Computed values

C in Fd-3m, vanadium (V, which isn't a vacancy) on C's site, charge -1, spin 1, about Td symmetry, nucleus: C with 3 C at 1.49 Å and 1 V at 1.82 Å, 1.82 Å from the atom with the most spin, mean of 4 alike
functional: DD-PBE0 on HSE06 geometries
isotropic ¹³C hyperfine coupling a: -13.2 MHz
axial ¹³C hyperfine coupling b (A∥ = a + 2b): 0.60 MHz
net spin on the atom (in its Voronoi cell): 0.014 electrons

4H-silicon carbide, Si-on-C antisite defect next to Si-site Ti, 4H polytype, charge -1, spin 1/2, on the quasi-cubic site of C and the quasi-cubic site of Si, about Cs symmetry, nucleus: C with 4 Si at 1.87 to 1.89 Å, 3.99 Å from the atom with the most spin, mean of 2 alike
functional: r2SCAN on HSE06 geometries
remark: a mean over unlike nuclei or directions; in a test radical the isotropic part was over 25% off the all-electron value
isotropic ¹³C hyperfine coupling a: 28.8 MHz
axial ¹³C hyperfine coupling b (A∥ = a + 2b): 1.05 MHz